Simulation summary

r²SCAN+rVV10 gives Mg2Ti2Se5 [P21/m] a V/N of 20.4 Å3/atom.